Simulation summary

[GGA-PBE] rhombohedral La₂CaP₂Cl₂ in R3̄m: density = 3.47 g/cm³, energy above competing phases = 108 meV/atom, cohesive energy = 4.74 eV/atom
[GGA-PBE] tetragonal Al₆Sc₂La in I4₁/amd: formation energy = -0.44 eV/atom